Computed values

PBE run on ScGaO3(100) slab (space group Pnma, no. 62), film thickness 10.8 Å finished: theoretical VBM–CBM gap = 2.56 eV
HSE06@PBE run on TlNaF2 (space group R-3m, no. 166) finished: theoretical VBM–CBM gap = 3.29 eV
RPBE+U run on TiSnO4, (010) surface slab, film thickness ca. 10 Å, Miller indices {110} in the underlying tetragonal lattice, Se substitution at the outermost O positions finished: theoretical VBM–CBM gap = 0.00 eV
LDA run on InAl3O6 (space group Cm, no. 8) finished: theoretical VBM–CBM gap = 2.96 eV
HSE06 run on ScInN2(110) slab (space group P4/mmm, no. 123), film thickness 9.0 Å finished: theoretical VBM–CBM gap = 1.09 eV
LDA run on MgCu2ZnO4 (space group Pmmm, no. 47) finished: theoretical VBM–CBM gap = 0.00 eV
GW (G₀W₀@PBE) run on Na2TaNbO6 (space group P4/m, no. 83) finished: theoretical VBM–CBM gap = 3.07 eV
PBEsol run on wurtzite AlN (space group P63mc), (11-20) surface, 7.8 Å film finished: theoretical VBM–CBM gap = 2.65 eV; vs expt.: bulk AlN (2H, P63mc): band gap 6.2 eV (300 K)